crystal & symmetry & case & method & remark & result \\
\hline
Zn3SSeTe & P3m1 & substitutional Cl impurity at the S site (site 2 of 2), 1 in 6 & r²SCAN & - & lattice constant a 4.096 Å; lattice constant c 19.89 Å; mean distance from the doped site to its 4 nearest neighbours 2.669 Å; change in volume per atom 2.360 % \\
D022 Al3V(100) surface & - & 9.4 Å film & r²SCAN & doubtful: it includes the strain energy of another functional's geometry & surface energy 2.11 J/m2 \\
Al6WTi & P4/mmm & substitutional Hf impurity at the Ti site, 1 in 4 & r²SCAN & doubtful: it includes the strain energy of another functional's geometry & substitution energy 0.25 eV \\
VTaN2 & P321 & - & PBEsol & - & volume 10.3 Å³/atom \\
ThGeSe & I4/mmm & neutral interstitial H, 30-atom cell & PBEsol & - & density of states within about 0.4 eV of the Fermi level 0.221 states/eV per atom \\
Al2B3P5 & Cm & - & PET-OMat-S (machine-learned potential) & - & volume 15.0 Å³/atom \\
GaSb & - & - & vdW-DF-cx & - & calculated gap between filled and empty levels 0.081 eV \\
PtRh5B6 & R32 & neutral native B interstitial, 24-atom cell, from the pure elements & PBEsol & doubtful & formation energy 2.82 eV \\
galena (PbS) & - & substitutional As impurity at the S site, 1 in 16 & LDA & doubtful: it includes the strain energy of another functional's geometry & substitution energy 1.68 eV \\
Al2Co(11-20) surface & P-3m1 & 5.5 Å film & PBEsol & - & magnetic moment 0.29 μB/atom \\
CaCl2 & R-3m & 2D sheet, 2 layers & rev-vdW-DF2 & - & mean distance to the nearest neighbour 2.743 Å; height between the outermost atoms 8.546 Å; mean spacing of the layers 5.730 Å \\
Al3GaPAs3(010) surface & Cm & 4.0 Å film & PBE & - & surface energy 0.56 J/m2 \\